First-principles data

Ba3Ag4Zn2 (C2/m) by r²SCAN => interband imaginary permittivity ε″ at 3 eV 3.3, interband imaginary permittivity ε″ at 5 eV 3.3
Ca4Ir8As7 (P21/m) by r²SCAN => interband imaginary permittivity ε″ at 0.5 eV 47, interband imaginary permittivity ε″ at 0.75 eV 29, interband imaginary permittivity ε″ at 1 eV 22, interband imaginary permittivity ε″ at 1.25 eV 17, interband imaginary permittivity ε″ at 1.5 eV 17, interband imaginary permittivity ε″ at 2 eV 17
Au4In3Ge (Pmm2) by r²SCAN => interband imaginary permittivity ε″ at 0.5 eV 159, interband imaginary permittivity ε″ at 0.75 eV 92, interband imaginary permittivity ε″ at 1 eV 59, interband imaginary permittivity ε″ at 1.25 eV 51, interband imaginary permittivity ε″ at 1.5 eV 37, interband imaginary permittivity ε″ at 2 eV 22
tetragonal CuLaAs2 (P4/nmm, no. 129) by r²SCAN => interband imaginary permittivity ε″ at 3 eV 16, interband imaginary permittivity ε″ at 5 eV 9.2
orthorhombic AgCu3 (Pmma, no. 51) by r²SCAN => interband imaginary permittivity ε″ at 0.5 eV 23, interband imaginary permittivity ε″ at 0.75 eV 5.6, interband imaginary permittivity ε″ at 1 eV 2.2, interband imaginary permittivity ε″ at 1.25 eV 1.0, interband imaginary permittivity ε″ at 1.5 eV 0.58, interband imaginary permittivity ε″ at 2 eV 5.7
trigonal AlPdNiLa (P-3m1, no. 164) by r²SCAN => interband imaginary permittivity ε″ at 0.5 eV 88, interband imaginary permittivity ε″ at 0.75 eV 43, interband imaginary permittivity ε″ at 1 eV 25, interband imaginary permittivity ε″ at 1.25 eV 18, interband imaginary permittivity ε″ at 1.5 eV 15, interband imaginary permittivity ε″ at 2 eV 14
rhombohedral palladium diselenide (R-3m, no. 166) by r2SCAN+rVV10 => interband imaginary permittivity ε″ at 0.5 eV 7.2, interband imaginary permittivity ε″ at 0.75 eV 8.7, interband imaginary permittivity ε″ at 1 eV 15, interband imaginary permittivity ε″ at 1.25 eV 29, interband imaginary permittivity ε″ at 1.5 eV 28, interband imaginary permittivity ε″ at 2 eV 26
orthorhombic Ni6NbSc (Pmm2, no. 25) by r²SCAN => interband imaginary permittivity ε″ at 0.5 eV 64, interband imaginary permittivity ε″ at 0.75 eV 56, interband imaginary permittivity ε″ at 1 eV 44, interband imaginary permittivity ε″ at 1.25 eV 37, interband imaginary permittivity ε″ at 1.5 eV 32, interband imaginary permittivity ε″ at 2 eV 30
orthorhombic IrRu2 (Pnma, no. 62) by r²SCAN => interband imaginary permittivity ε″ at 3 eV 31, interband imaginary permittivity ε″ at 5 eV 8.6
rhombohedral Zn3Rh4Mg (R-3m, no. 166) by r²SCAN => interband imaginary permittivity ε″ at 3 eV 11, interband imaginary permittivity ε″ at 5 eV 4.9
Cu2Ag (I4/mmm) by r²SCAN => interband imaginary permittivity ε″ at 0.5 eV 20, interband imaginary permittivity ε″ at 0.75 eV 9.3, interband imaginary permittivity ε″ at 1 eV 7.5, interband imaginary permittivity ε″ at 1.25 eV 3.5, interband imaginary permittivity ε″ at 1.5 eV 2.4, interband imaginary permittivity ε″ at 2 eV 5.4
tetragonal Ga2Ni9Nb (P4/mmm, no. 123) by r²SCAN => interband imaginary permittivity ε″ at 3 eV 16, interband imaginary permittivity ε″ at 5 eV 7.3
monoclinic Au2TeSe (Cm, no. 8) by r2SCAN+rVV10 => interband imaginary permittivity ε″ at 0.5 eV 0.00, interband imaginary permittivity ε″ at 0.75 eV 0.80, interband imaginary permittivity ε″ at 1 eV 12, interband imaginary permittivity ε″ at 1.25 eV 23, interband imaginary permittivity ε″ at 1.5 eV 24, interband imaginary permittivity ε″ at 2 eV 18
MgZrAgSn (Pmmm) by r²SCAN => interband imaginary permittivity ε″ at 3 eV 13, interband imaginary permittivity ε″ at 5 eV 11
monoclinic RuSc2GeSi (C2/m, no. 12) by r²SCAN => interband imaginary permittivity ε″ at 0.5 eV 35, interband imaginary permittivity ε″ at 0.75 eV 34, interband imaginary permittivity ε″ at 1 eV 28, interband imaginary permittivity ε″ at 1.25 eV 22, interband imaginary permittivity ε″ at 1.5 eV 19, interband imaginary permittivity ε″ at 2 eV 17
Hf2TiNbO (P4/mmm) by r²SCAN => interband imaginary permittivity ε″ at 0.5 eV 58, interband imaginary permittivity ε″ at 0.75 eV 40, interband imaginary permittivity ε″ at 1 eV 38, interband imaginary permittivity ε″ at 1.25 eV 33, interband imaginary permittivity ε″ at 1.5 eV 31, interband imaginary permittivity ε″ at 2 eV 19